{"formula": "polar orthorhombic (Pca21) ZrO2 with Tb on 6.25% of the cation sites and compensating vacancies on 1.56% of the O sites", "case": "zero pressure, single Zr30Tb2O63 SQS realization, uniform (no nucleation or domain walls) switching through the tetragonal phase", "xc": "r2SCAN+rVV10", "mean anion displacement between the two polarization states, relative to the cations [Å]": 0.524, "path-averaged effective charge of an anion [e]": -1.99}
{"formula": "polar orthorhombic (Pca21) ZrO2 with Be on 3.12% of the cation sites and compensating vacancies on 1.56% of the O sites", "case": "(001) film at -2% biaxial strain, one quasi-random Zr31BeO63 cell, uniform polarization reversal with oxygen crossing the cation planes, through Pbcm", "xc": "r2SCAN+rVV10", "mean anion displacement between the two polarization states, relative to the cations [Å]": 0.732, "path-averaged effective charge of an anion [e]": -1.96}
{"formula": "polar orthorhombic (Pca21) Hf0.5Zr0.5O2 with Sr on 3.12% of the cation sites and compensating vacancies on 1.56% of the O sites", "case": "(001)-oriented film at +2% epitaxial strain, biaxial, one Zr16Hf15SrO63 special quasirandom structure, uniform switching through the Pbcm phase, oxygen ions passing through the cation planes", "xc": "r2SCAN+rVV10", "mean anion displacement between the two polarization states, relative to the cations [Å]": 0.723, "path-averaged effective charge of an anion [e]": -2.08}
{"formula": "polar orthorhombic (Pca21) ZrO2 with Al on 6.25% of the cation sites and W on 3.12% of the cation sites", "case": "stress-free, one quasi-random Zr29Al2WO64 cell, uniform polarization reversal with oxygen crossing the cation planes, through Pbcm", "xc": "r2SCAN+rVV10", "mean anion displacement between the two polarization states, relative to the cations [Å]": 0.832, "path-averaged effective charge of an anion [e]": -2.03}
{"formula": "Pca2₁ Hf0.75Zr0.25O2 with 6.25% Si on the cation sites", "case": "unstressed, one Hf23Zr7Si2O64 SQS, uniform polarization inversion, SA-type oxygen displacement across the cation planes, Pbcm structure on the path", "xc": "r2SCAN+rVV10", "mean anion displacement between the two polarization states, relative to the cations [Å]": 0.825, "path-averaged effective charge of an anion [e]": -2.04}
{"formula": "polar o-HfO2 co-doped on the cation sublattice with La (9.38%) and V (9.38%)", "case": "zero stress, single Hf26La3V3O64 SQS cell, homogeneous polarization switching with polar and spacer layers interchanged", "xc": "r2SCAN+rVV10", "remark": "the polar phase is strongly distorted", "mean anion displacement between the two polarization states, relative to the cations [Å]": 0.449, "path-averaged effective charge of an anion [e]": -1.94}
{"formula": "layered Al-doped Pca2₁ ZrO2, Al on 12.5% of cation sites filling adjacent cation planes ⊥ b in turn, with compensating vacancies on 3.12% of O sites", "case": "crossing pathway (O through the cation planes, via Pbcm), uniform ferroelectric switching in a Zr28Al4O62 supercell at zero stress", "xc": "r2SCAN+rVV10", "remark": "the polar phase is strongly distorted; includes an atom's hop to another site", "mean anion displacement between the two polarization states, relative to the cations [Å]": 0.847, "path-averaged effective charge of an anion [e]": -2.00}
{"formula": "wurtzite GaN co-doped with Be (12.5% of cation sites) and Si (12.5% of cation sites)", "case": "zero stress, one Ga36Be6Si6N48 SQS supercell, coherent switching path through the planar layered-hexagonal structure", "xc": "r2SCAN+rVV10", "mean anion displacement between the two polarization states, relative to the cations [Å]": 1.239, "path-averaged effective charge of an anion [e]": -2.98}
{"formula": "polar orthorhombic (Pca21) HfO2 with Mg on 3.12% of the cation sites and Ta on 6.25% of the cation sites", "case": "stress-free, one quasi-random Hf29Ta2MgO64 cell, uniform polarization reversal with oxygen crossing the cation planes, through Pbcm", "xc": "r2SCAN+rVV10", "mean anion displacement between the two polarization states, relative to the cations [Å]": 0.694, "path-averaged effective charge of an anion [e]": -2.03}
{"formula": "wurtzite-type Al0.67Sc0.33N containing 4.17 at.% substitutional arsenic on an anion basis", "case": "zero stress, one Al32Sc16N46As2 SQS supercell, coherent switching path through the planar layered-hexagonal structure", "xc": "r2SCAN+rVV10", "mean anion displacement between the two polarization states, relative to the cations [Å]": 1.098, "path-averaged effective charge of an anion [e]": -2.98}